1. Na₄OsH₆ (R3̄c, No. 167): r²SCAN root-mean-square displacement of sodium along the c axis at 298 K 0.159 Å, root mean square atomic displacement (Na, ⊥ c, 298 K) 0.151 Å, root-mean-square displacement of osmium along the c axis at 298 K 0.100 Å, root mean square atomic displacement (Os, ⊥ c, 298 K) 0.096 Å, root-mean-square displacement of hydrogen along the c axis at 298 K 0.177 Å, root mean square atomic displacement (H, ⊥ c, 298 K) 0.177 Å
2. BaMg₂Si₂O₇ (C2/c, No. 15), p-type transport: HSE06+SOC (remark: The holes are so heavy that they may hop rather than move in bands, which the calculation assumes) peak relaxation-time-normalized power factor at room temperature 4.5 ×10¹⁰ W/(m K² s)
3. Na₂YCdF₈ (Pmmm, No. 47): HSE calculated energy gap 0.11 eV
4. ordered Sr₀.₅Ca₁.₅Ge (Pmc2₁, No. 26), Ge vacancy defect, Wyckoff position 2a (0, 0.36, 0.76): HSE (remark: further charges may be stable) (2+/1+) thermodynamic transition level above the valence band edge 0.61 eV, (2+/1+) thermodynamic transition level below the conduction band edge 0.21 eV
5. ordered AgInSe₀.₅S₁.₅ (C2, No. 5): r²SCAN+rVV10 and r²SCAN polaron effective mass m_p* (holes) 0.55 m0
6. Ti₀.₇Ca₀.₃O₁.₇ in contact with Si₃Ge: r²SCAN (remark: a learned potential made the glass; this method failed its lab check) density of the insulating layer 3.287 g/cm^3, insulator ε_∞ 4.144
7. SrYAuTe3 (P21/m), 197Au Mössbauer spectrum: r²SCAN+rVV10 ΔE_Q(Au) 0.81 mm/s, electric field gradient V_zz at Au 7.23 ×10²¹ V/m², gold electric field gradient (EFG) asymmetry parameter 0.62
8. amorphous Sb16Te70Se14: r²SCAN with HSE06's shift calculated Tauc gap 0.723 eV